{"compound": "orthorhombic yttrium aluminum indium nitride Y3AlInN5", "space_group": "Imm2", "method": "SevenNet-0 (machine-learned potential)", "remark": "doubtful: the cell and its end members may not have kept one structure", "enthalpy of mixing ΔH_mix from the Immm end members Y3In2N5 and Y3Al2N5 [meV atom⁻¹]": 1.170}